When substitutional N on the O site in amorphous Ga-Zn-O (Ga:Zn = 5:1) (averaged over sites) is calculated with r²SCAN (remark: a learned potential made the glass; not checked against measurements, and a related check on crystals missed), the ΔE for filling V_O with ½N$_{2}$ (q = 0 → -1, E$_{F}$ = E$_{CBM}$, negative if favorable) is -0.52 eV.
We ran HISS on the O-site Cl dopant in amorphous InGaZnO (In/Ga/Zn = 2/3/1) (O site with initial bond lengths O–Ga = 1.88 and 2.02 Å, O–Zn = 2.12 Å, O–In = 2.22 Å) (remark: a learned potential made the glass; not checked against measurements; one site in one model; includes a lasting rearrangement of the glass) and found that its ΔE for filling V_O with ½Cl$_{2}$ (q = 0 → +1, E$_{F}$ = E$_{CBM}$, negative if favorable) is -2.05 eV and its ΔE for filling V_O with ½Cl$_{2}$ (q = +2 → +1, E$_{F}$ = E$_{CBM}$, negative if favorable) is -2.07 eV.